Calculated properties

Within r2SCAN, PdAu₂Sn₃ intermetallic (R3̄c, rhombohedral) is found to have an ωp of 6.34 eV, a root-mean-square Fermi velocity of 10.2 ×10⁵ m/s, a bulk resistivity × electron mean free path of 13.2 ×10⁻¹⁶ Ω m², a minimum unscreened plasma frequency of 6.06 eV, a max. plasma freq. of 6.47 eV and a resistivity–mean free path product along the best axis of 13.0 ×10⁻¹⁶ Ω m².

Co₂NiPt₃ intermetallic (Cmmm, orthorhombic) was studied in r2SCAN, where its ωp equals 5.89 eV, its root-mean-square Fermi velocity equals 4.95 ×10⁵ m/s, its bulk resistivity × electron mean free path equals 9.43 ×10⁻¹⁶ Ω m², its minimum unscreened plasma frequency equals 5.44 eV, its max. plasma freq. equals 6.11 eV and its resistivity–mean free path product along the best axis equals 8.66 ×10⁻¹⁶ Ω m².